Q: What does DFT-PBE give for RbKDy2S4 (rubidium potassium dysprosium sulfide) [C2/m] (-1% biaxial strain in the (001) plane)?
A: The average volume per atom is 26.7 Å3/atom.

Task: estimate the DFT-PBEsol result for ZrTa2C3 (zirconium tantalum carbide) [P-3m1].
Answer: average volume per atom 11.5 Å3/atom